DFT results

Task: estimate the GGA-PBEsol result for the band of the Si-O stretch of OH bonded to Si (mixed with the motion of the slab's own bonds; the lower in wavenumber of 2 such; 2 modes per cell) at the reacting site after the step O-SiMe3* + SiCl4 → O-SiCl3* + SiMe3Cl (earlier: SiMe3(NMe2) binds at O-H and loses NMe2 as HNMe2) on α-cristobalite SiO2(101) with 4.9 single silanols per nm² (1.6 nm² cell) (remark: not checked against measurements; the product may have lower forms; rough, from few k-points).
Answer: IR intensity per cell summed over both in-plane directions 35 km/mol

Q: What does PBEsol on HSE06 geometries give for C on O's site next to Ta on Hf's site in monoclinic HfO2 (P21/c) (charge 0, spin 1/2, on the O site with 4 Hf at a mean 2.20 Å, about C1 symmetry, nucleus: O with 3 Hf at 2.14 to 2.24 Å and 1 Ta at 2.22 Å, 2.53 Å from the atom with the most spin) (remark: this charge is never the stable one)?
A: The isotropic ¹⁷O hyperfine constant A_iso is -21.7 MHz, the anisotropic ¹⁷O hyperfine coupling constant b (A∥ = a + 2b) is -10.5 MHz, the CQ(¹⁷O) is -1.60 MHz and the Voronoi spin population of the atom is 0.068 electrons.